DFT results

formula & symmetry & system & method & remark & result \\
\hline
Ba2SrCaO8 & Immm & - & RPA@r2SCAN & - & E$_{f}$ -2.08 eV/atom \\
Bi$_{2}$O$_{2}$S & P$\bar{3}$m1, #164 & +1% biaxial strain in the (0001) plane & AM05 & - & mean atomic volume 18.4 Å³/atom \\
Zn2TiPbO6 & R3 & - & r2SCAN meta-GGA & doubtful & orientationally averaged effective hole mass (harmonic average) 2.441 m_0 \\
CaSnO2 & Pmmn & - & DFT-LDA & - & calculated energy gap 0.74 eV \\
Pd$_{5}$Al$_{3}$ & Cmmm, #65 & - & rMS-RPBEl & doubtful: it includes the strain energy of another functional's geometry & E$_{f}$ -0.91 eV/atom \\
BaScGaTe$_{4}$ & P$\bar{4}$2m, #111 & on the lattice of BaAlGaTe4 & Hartree-Fock & - & calculated energy gap 7.71 eV \\
KLa$_{2}$NbO$_{6}$ & C2/m, #12 & - & HSE06 hybrid DFT & - & calculated direct gap E$_{g}$,dir 5.321 eV \\
TiSnS$_{2}$Se$_{2}$ & Imm2, #44 & - & PBEsol+DMFT & - & calculated energy gap 0.00 eV \\